Simulation summary

Compound  Symmetry  Case  Theory  Remark  Result  experiment
InSb3Se3Te3  -  neutral Te-on-Se antisite (site 1 of 3) in a sheet, 20-atom cell, from the pure elements  DFT (PBEsol)  -  ΔEf 0.4 eV  -
Zn4Se2TeS  I-42m  -  SevenNet-l3i5 (machine-learned potential)  -  polycrystalline shear wave velocity 2.075 km/s; ΘD (elastic) 240.0 K  -
ordered ZnS0.75Se0.25  Cm, monoclinic  -  DFT (PBE)  -  calculated bandgap 1.7 eV  -
Ru2RhCo2 intermetallic  R3m, rhombohedral  (11-20) slab, 5.2 Å film  r2SCAN meta-GGA  -  average DOS within approximately ±0.2 eV of the Fermi level 1.276 states/eV per atom; spin polarization around the Fermi energy -1.01 %; highest spin moment of any atom 2.076 μ_B  -
coloradoite (mercury telluride)  -  (110) slab, 9.2 Å film  r2SCAN meta-GGA  -  E_vac − E_CBM 4.2 eV  HgTe (F-43m): electron affinity 5.5 eV
B2 CoGa  Pm-3m  (110) surface, 12.2 Å film  MS2  -  E_vac − EF 4.9 eV  -
ordered InSe0.5S0.5  R3m, rhombohedral  -  DFT (PBE)  doubtful: it includes the strain energy of another functional's geometry  heat of formation -0.5 eV/atom  -
Ti2PdZn  P4mm  (110) surface, 9.0 Å film  DFT (PBEsol)  -  average DOS within approximately ±0.2 eV of the Fermi level 0.809 states/eV per atom  -